Calculated properties

- α-cristobalite SiO₂(101) with a single-silanol density of 4.9 nm⁻², band of the antisymmetric C-H stretch of CH3 bonded to In (4 modes per cell) at the reacting site after the step Hf-O-H* + InMe3 → Hf-O-InMe2* + CH4 (earlier: HfCl4 binds at O-H and loses Cl as HCl, then H2O replaces the grafted group's Cl with OH, releasing HCl (three times)), supercell cross-section 1.6 nm²: rev-vdW-DF2 (remark: not checked against measurements; the product may have lower forms) infrared band strength per cell for out-of-plane polarisation 6.5 km/mol